First-principles data

[r²SCAN] Ag₂AlLi₂ (R3̄m): volume = 16 Å³/atom
[r²SCAN+rVV10] K₂SSc₂Se₃ (Pm): volume = 25 Å³/atom
[r²SCAN] FeMnNiV (F4̄3m): volume = 12 Å³/atom
[r²SCAN] Ca₄Cd₃H (I4̄m2): volume = 26 Å³/atom